## AlNiFeTi (No. 216), neutral V_Ni center, 32-atom cell, from the pure elements
r2SCAN+rVV10 results
energy of formation: 2.15 eV

## ordered ZnSe0.4Te0.6 (No. 44), neutral V_Zn center (next to 3 Se and 1 Te), 30-atom cell, from the pure elements
r2SCAN meta-GGA results
remark: doubtful
energy of formation: 2.92 eV

## AlMgNa2F7 (No. 74), neutral V_Na center (4-fold site), 44-atom cell, from the pure elements
HSE06 hybrid DFT results
remark: doubtful: it includes the strain energy of another functional's geometry
energy of formation: 7.88 eV

## SnVNbTi (No. 216), neutral Nb_Ti center, 32-atom cell, from the pure elements
DFT (PBEsol) results
energy of formation: 0.82 eV

## ZrV4Mo (F-43m), neutral Zr vacancy, 24-atom cell, from the pure elements
r2SCAN meta-GGA results
energy of formation: 5.35 eV

## W3Se2Te4 (No. 187), neutral V_W center (next to 6 Te), 36-atom cell, from the pure elements
r2SCAN meta-GGA results
remark: doubtful: it includes the strain energy of another functional's geometry
energy of formation: 2.32 eV

## NbMo2TiSe8 (No. 25), neutral Ti_Mo center (site 2 of 2), 24-atom cell, from the pure elements
HSE06 hybrid DFT results
remark: doubtful: it includes the strain energy of another functional's geometry
energy of formation: -0.91 eV

## FeNbF6 (Fm-3m), neutral Nb vacancy, 32-atom cell, from the pure elements
r2SCAN+rVV10 results
energy of formation: 5.94 eV

## ordered InP0.4As0.6 (No. 8), neutral P_In center (site 2 of 5), 30-atom cell, from the pure elements
MACE-MPA-0 (machine-learned potential) results
energy of formation: 1.83 eV

## RbFrSb3 (No. 69), neutral Fr_Rb center, 30-atom cell, from the pure elements
DFT (PBEsol) results
remark: doubtful: it relaxed to a cell whose proportions differ from the given one's by over 8%
energy of formation: 0.11 eV

## Ga3Zn8Sr3 (No. 2), neutral V_Zn center (6-fold site), 28-atom cell, from the pure elements
r2SCAN meta-GGA results
energy of formation: 0.71 eV

## ordered Mg0.125Cd0.25Zn0.625O (No. 6), neutral Cd_Zn center (site 5 of 5), 32-atom cell, from the pure elements
optPBE-vdW results
remark: doubtful: it includes the strain energy of another functional's geometry
energy of formation: 1.35 eV